Calculated properties

## W(110) (bare) against a-Si₃N₄ terminated by NH₂ at 4.3 per nm² and NH at 4.3 per nm², initial uptake of tetraisopropoxohafnium after the inhibitor acetic acid (100 Pa; a layer with a one-molecule gap in each cell wherever it stays), 10 Pa precursor partial pressure
transition-state theory on r2SCAN+rVV10 (no better than guessing on published processes) results
remark: this method missed its lab check on sticking probabilities; first steps on ideal surfaces, not a film's selectivity; one patch of a glass that a learned potential made; the slab has a lower form; this approach missed its lab check on selectivity; uptake on W(110) is rough
log10 of the uptake rate ratio of W(110) to Si₃N₄ at 150 °C: -21.1
log10 of the uptake rate ratio of W(110) to Si₃N₄ at 250 °C: -17.1
log10 of the uptake rate ratio of W(110) to Si₃N₄ at 350 °C: -14.4